Simulation summary

SnGeSe<sub>2</sub> (space group P2<sub>1</sub>/m), freestanding sheet, 4 ML
functional: vdW-DF-cx
calculated smallest direct gap: 0.950 eV

vacancy-ordered double perovskite Cs2PbCl6 (space group Fm-3m), (110) surface, 15.3 Å film
functional: DFT (PBE)
calculated smallest direct gap: 1.461 eV

HfRhSi (space group P-62m)
functional: DFT (PBEsol)
cell volume per atom: 15.4 Å³ per atom

CdTeMoO<sub>6</sub> (space group P-42<sub>1</sub>m)
functional: PBE0@PBE
calculated smallest direct gap: 5.482 eV
lab value: band gap = 3.59 eV (tetragonal)

Ta<sub>2</sub>WVGe<sub>2</sub>Si<sub>6</sub> (space group I4mm)
functional: DFT (PBEsol)
DOS within ~0.4 eV of E<sub>F</sub>: 0.292 states/eV per atom

Si<sub>6</sub>Sn<sub>3</sub>GeC<sub>2</sub> (space group P3)
functional: PET-MAD-S 1.6 (machine-learned potential)
cell volume per atom: 19.2 Å³ per atom

zirconium titanate (100) surface (space group Pmma), 3.9-Å-thick slab
functional: LDA+U
CBM depth below vacuum: 3.93 eV

FeSr<sub>2</sub>O<sub>3</sub>Cl (100) surface (space group P4/nmm), 7.7-Å-thick slab
functional: MACE-MPA-0 (machine-learned potential)
remark: not the ground state
E<sub>surf</sub>: 0.69 J m-2